r2SCAN+D4 predicts that the point defect Asᵢ⁰ in ordered AlP₀.₈₇₅As₀.₁₂₅ [Pm] (supercell size: 32 atoms) has a calculated gap between filled and empty levels of 0.000 eV. HSE06 predicts that a neutral P vacancy (site 3 of 7) in InGa3Al3P7 [R3m] (42-atom cell) (remark: doubtful: the run may have ended in a false, metastable or unconverged electronic or spin state) has a calculated widest gap near the Fermi level of 0.418 eV, a calculated gap between filled and empty levels of 0.000 eV, a net spin moment of the cell of 0.500 μB and a largest spin moment on one atom of 0.048 μB. rVV10 predicts that a two-dimensional (2D) nanosheet of HfTiPt₂Se₈ [C2] (1L nanosheet) has a height between the outermost atoms of 3.353 Å, a lattice constant a of 6.421 Å and a lattice constant b of 7.163 Å. r2SCAN+D3(BJ)-ATM+SOC gives the YAuSi (11-20) surface [P6₃mc] (4.3 Å thick) (remark: doubtful) a surface energy of 1.6 J/m2. HSE06 gives the InSnBi (100) surface [I4mm] (3.6 Å thick) a work function of 4.0 eV. TASK predicts that a slab model of the (010) surface of SiS₂ (approximately 12 Å thick) has an ionization energy of 7.0 eV. PBEsol gives ZrRuFeSn [F-43m] a calculated gap between filled and empty levels of 0.000 eV. PBEsol gives the MnNi₃ (100) surface [I4/mmm] (8.8 Å thick) a density of states within about 0.2 eV of the Fermi level of 1.394 states/eV per atom, a spin polarisation near the Fermi level of -10.44 % and a largest spin moment on one atom of 3.688 μB. mBEEF gives the (110) surface of Ag2In2GeO6 [C2/m] (9.4 Å film) an ionization energy of 5.1 eV. r2SCAN gives Al substituting for Zn in Sr2Zn2Sb2O [P63/mmc] (1 in 12) (remark: doubtful) a calculated widest gap near the Fermi level of 0.839 eV. HSE06 gives the point defect Br_S in Cd₃SSeTe [P6₃mc] (on 1 of 6 sublattice sites) (remark: doubtful) a calculated widest gap near the Fermi level of 0.625 eV. PBEsol predicts that the point defect Mg_Si in C40 CrSi₂ (on 1 of 18 sublattice sites) (remark: doubtful: the moment doesn't fit the electron count, so bands are partly filled on this k-mesh) has a calculated widest gap near the Fermi level of 0.213 eV and a calculated gap between filled and empty levels of 0.000 eV. Experimentally, undoped CrSi2 (P6222) has a band gap of 0.3 eV (300 K). HSE06 predicts that the ZrAg₂In (110) surface [P4mm] (4.5 Å thick) has a calculated band gap of 0.0 eV. r2SCAN+rVV10 predicts that the (001) surface of CoVO4 [C2/m] (5.9 Å film) (remark: doubtful: it includes the strain energy of another functional's geometry) has a surface energy of 0.9 J/m2. HSE06 predicts that Hf substituting for Sc in ScMnAsO [P4/nmm] (1 in 8) (remark: doubtful) has a net spin moment of the cell of 30.77 μB. r2SCAN+D3(BJ)-ATM predicts that the point defect Pd_Si in 2H-SiC (on 1 of 24 sublattice sites) has a net spin moment of the cell of 2 μB and a largest spin moment on one atom of 0.444 μB.